Calculated properties

formula	system	theory	length of the shortest ruthenium–ruthenium bond [angstrom]	max. Ru-Ru bond distance [angstrom]	substrate–adsorbate bond distance d(Ru–N) [angstrom]
Ru(0001) with a quarter monolayer of atomic oxygen adsorbed at hcp hollows in a (2×2) arrangement	surface Ru atom (bonded to 9 Ru, and to N of the adsorbate; 1.2 Å below the adsorbate-free surface's top heavy atom) beside intact adsorbed benzotriazole, θ = 0.99 nm⁻²	r2SCAN+rVV10	2.56	2.75	2.05